PET-MAD-S 1.6 (machine-learned potential) run on GaBAsSb [R3m], (11-20) surface, 7.7 Å film finished: surface energy = 0.82 J/m²
r²SCAN+D3(BJ) run on GaS [R-3m], sheet, 3 layers finished: CBM depth below vacuum = 3.76 eV
GFN1-xTB (tight binding) run on face-centered cubic titanium, neutral native titanium interstitial (Ti_i), 36-atom supercell, referenced to the pure elements finished: defect formation energy = 4.98 eV
revPBE run on halite (sodium chloride) finished: calculated VBM–CBM gap = 5.49 eV [measured: band gap 8.6 eV (NaCl structure)]